{"compound": "BN* dissociation to B* and N* on the Rh(111) surface", "method": "optB88-vdW//rev-vdW-DF2", "remark": "not checked against measurements", "energy of reaction with all species adsorbed separately [eV]": -0.20}